DFT results

According to r2SCAN meta-GGA, the (100) surface of Ag2Al (P4/nmm) (10.0 Å film) has an E_surf of 1.0 J/m². According to SevenNet-l3i5 (machine-learned potential), the (010) surface of CuGeO3 (P21/c) (10.1 Å film) has an E_surf of 0.8 J/m².